Simulation summary

At the transition-state theory on ωB97M(2)//PBE0-D3(BJ) level, the gas-phase reaction Zr(MeCp)2Me(OMe) + HF → Zr(MeCp)MeF(OMe) + MeCpH (remark: not checked against measurements; the barrier from the reactants' complex may be much higher) shows a lg(k′/s⁻¹) at 200 °C and 100 Pa coreactant partial pressure, pseudo-first-order of -4.1, a lg(k′/s⁻¹) at 300 °C and 100 Pa coreactant partial pressure, pseudo-first-order of -2.9 and a lg(k′/s⁻¹) at 400 °C and 100 Pa coreactant partial pressure, pseudo-first-order of -2.1.
According to a mean-field microkinetic model on r2SCAN+rVV10//rev-vdW-DF2 (worse than guessing on published processes), Ir growth on Ir(111) by thermal ALD with alternating pulses of Ir(C2H4)2(acac) and N2O (doses: 10 Pa for 2 s then 100 Pa for 10 s, with 5 s purges, acac: acetylacetonate) (remark: this model missed its lab check; depends on steps whose barriers are unknown; the model has no sink for the precursor's carbon, so any that stays limits growth; no sign that the precursor is stable) has an atomic layer deposition window, upper temperature (scanned 50–400 °C) of 400 °C.